monoclinic InSc5N6(100) surface (space group #12), 9.6 Å slab
functional: PBEsol
electron affinity: 2.94 eV

tetragonal ZnPtO2 (space group #129), free-standing 2D crystal, 3 layers thick
functional: HSE06@PBE
electron affinity: 4.58 eV

monoclinic Hg2P3Cl(001) surface (space group #15), 7.5 Å slab
functional: PBE+D3
electron affinity: 5.22 eV

orthorhombic gold trisulfide (Au2S3) (space group #43), (010) slab, 10.8 Å slab
functional: PBE+D3
electron affinity: 4.91 eV

InGaAsSb (space group R3m), (11-20) surface, 6.6 Å film
functional: PBEsol
electron affinity: 4.40 eV

cotunnite plumbous fluoride(001) surface, 15.7 Å slab
functional: PBE
electron affinity: 2.12 eV

alpha-quartz SiO2 (space group P3221), (0001) surface, 9.1 Å film
functional: r2SCAN
electron affinity: 4.29 eV
lab value: SiO2 (amorphous): electron affinity = 0.9 eV (300 K, approximate)

cubic carbon (C) (space group #227), (111) slab, H-capped slab of thickness 12.3 Å
functional: PBEsol
electron affinity: 0.79 eV